{"formula": "CdSiP2", "sg": "I-42d", "case": "Sn substituting for Cd, 1 in 8", "xc": "r2SCAN", "cell parameter a [Å]": 5.763, "lattice parameter c [Å]": 10.35, "average distance from the dopant site to its 4 nearest neighbors [Å]": 2.686, "change in average atomic volume [%]": 1.130}